Simulation summary

Within HISS, interstitial H near the interface of pseudomorphic Ge on Si(001) (5.8 Å deep on the Ge side of interface 1, 2 Ge bonds for q = +1, 1 Ge bonds for q = -1, E_F = E_VBM(Ge), μ from H₂ molecules) (remark: one site in one model; a charge may be bound only by the small cell; not checked against measurements) is found to have an E^f (q = 0) of 2.13 eV.